First-principles data

At the DFT-PBEsol level, AuCs$_{2}$F$_{4}$ (space group I4/mmm, tetragonal) shows a density of states within about 0.2 eV of the Fermi level of 0.405 states/eV per atom. At the DFT-PBEsol level, ZrZn3 (space group Pm-3m) (on the lattice of ZrHg3) shows a density of states within about 0.2 eV of the Fermi level of 0.833 states/eV per atom, a mean Fermi velocity of 3.741 10⁵ m/s, a shear modulus (Hill average) of 20.87 GPa, a Young's modulus (Hill average) of 48.39 GPa, an elastic constant C11 of 39.50 GPa and an elastic constant C12 of 15.75 GPa. According to DFT (LDA), Ge$_{2}$Ni$_{2}$PdRuSi$_{2}$ (space group Pm, monoclinic) has a density of states within about 0.2 eV of the Fermi level of 0.277 states/eV per atom. At the DFT-PBEsol level, Cr$_{2}$Ge$_{6}$Ti (space group C222, orthorhombic) (-4.5% biaxial strain in (001), no Poisson relaxation) shows a density of states within about 0.2 eV of the Fermi level of 0.360 states/eV per atom, a spin polarisation near the Fermi level of -18.74 % and a largest spin moment on one atom of 0.978 μB. At the LDA+SOC level, Co$_{3}$Mo$_{3}$Ta$_{2}$ (space group Amm2, orthorhombic) (at 10 GPa) shows a density of states within about 0.2 eV of the Fermi level of 1.225 states/eV per atom. At the DFT-PBE level, CuPt7 (space group Fm-3m) (+1% uniaxial strain along [110]) shows a density of states within about 0.2 eV of the Fermi level of 1.191 states/eV per atom. At the revTPSS level, HfSi$_{4}$Ta$_{2}$W (space group Pm, monoclinic) shows a density of states within about 0.2 eV of the Fermi level of 0.474 states/eV per atom. At the RPBE level, B2 CoFe shows a density of states within about 0.2 eV of the Fermi level of 0.621 states/eV per atom, a spin polarisation near the Fermi level of -51.64 % and a largest spin moment on one atom of 2.882 μB. As measured, it has an ordered moment of 2.9 μB (for Fe). According to DFT-r2SCAN, CHfNZr (space group P4/mmm, tetragonal) has a density of states within about 0.2 eV of the Fermi level of 0.218 states/eV per atom, a mean Fermi velocity of 9.085 10⁵ m/s, a shear modulus (Hill average) of 198.9 GPa, a Young's modulus (Hill average) of 475.9 GPa, an elastic constant C11 of 521.8 GPa and an elastic constant C12 of 151.3 GPa. According to optB88-vdW, BiSbO$_{4}$ (bismuth antimonate) (space group P$\bar{4}$m2, tetragonal) (at 15 GPa) has a density of states within about 0.2 eV of the Fermi level of 0.207 states/eV per atom. According to revPBE, Cd5Sn (space group R32) has a density of states within about 0.2 eV of the Fermi level of 0.441 states/eV per atom. According to DFT-r2SCAN, CIn$_{2}$OTi$_{4}$ (space group P$\bar{3}$m1, trigonal) (-1.5% equibiaxial strain in (0001)) has a density of states within about 0.2 eV of the Fermi level of 0.480 states/eV per atom.